1. monoclinic Ca1 Na1 O6 Ta1 Ti1 [Pc]: r²SCAN volume per atom 11 Å3/atom
2. monoclinic As1 Be1 Ge1 P1 [Cc]: r2SCAN+rVV10 volume per atom 18 Å3/atom
3. Nd3PS3 [R3c]: r²SCAN volume per atom 23 Å3/atom
4. rhombohedral Se1 Ta1 [R-3m]: r2SCAN+D4 volume per atom 21 Å3/atom
5. orthorhombic Ru1 Si1 U1 [Pnma]: r²SCAN volume per atom 17 Å3/atom
6. rhombohedral Ca3 O9 Sc4 [R32]: r²SCAN volume per atom 13 Å3/atom
7. rhombohedral O12 V1 Y6 [R-3]: r²SCAN volume per atom 13 Å3/atom
8. Nb4AlC3 MAX phase: r²SCAN volume per atom 13 Å3/atom
9. orthorhombic K1 Li2 P1 [Pmmn]: HSE volume per atom 22 Å3/atom
10. cubic Hf6 N8 Sc1 [Fm-3m]: r²SCAN volume per atom 12 Å3/atom
11. cubic Ca5 Ir6 O18 [Im-3]: r²SCAN volume per atom 13 Å3/atom
12. triclinic O8 S1 Sb2 Te1 [P-1]: r²SCAN volume per atom 15 Å3/atom